{"compound": "HfZrTiSe₆", "space_group": "Cm, #8", "method": "PET-OMat-S (machine-learned potential)", "remark": "doubtful: it includes the strain energy of another functional's geometry", "E_f [eV atom⁻¹]": -1.2}